DFT results

| formula | symmetry | case | theory | remark | result |
|---|---|---|---|---|---|
| tetragonal Mg4PtCu intermetallic | I422 | - | r2SCAN meta-GGA | the crystal is unstable | reaction energy ΔE_r for decomposition yielding solid Mg -0.21 eV per Mg atom |
| Hf2ZrN4 | I-42d | - | r2SCAN meta-GGA | - | modulus of rigidity 115 GPa; Young's modulus E 290 GPa |
| trigonal Mn5Al intermetallic | P-3m1 | double counting: fixed, bands: pbesol, kelvin: 600 | PBEsol+DMFT at 600 K with a fixed double counting | - | magnetic-ion character at the poorer band edge in DMFT, set to 0 if gapless or if a wide band determines the gap 0.00 %; average long-lived magnetic moment of the Mn atoms from DMFT 3.18 μ_B |
| SrPd2In | P63/mmc | (0001) surface | r2SCAN meta-GGA | - | surface energy σ 0.82 J m⁻² |